Calculated properties

[PBEsol on HSE06 geometries] m-HfO2, tantalum–zirconium defect pair (Ta_Hf–Zr_Hf), charge 0, spin 1/2, about C1 symmetry, nucleus: Hf with 7 O at 2.04 to 2.25 Å, 3.44 Å from the atom with the most spin: net spin within the atom's Voronoi cell = 0.017 electrons
[DD-PBE0 on HSE06 geometries] 3C-SiC, vanadium at the silicon position, 3C polytype, charge -1, spin 1, about Td symmetry, nucleus: Si with 4 C at 1.89 Å, 5.34 Å from the atom with the most spin, mean of 12 alike: net spin within the atom's Voronoi cell = 0.001 electrons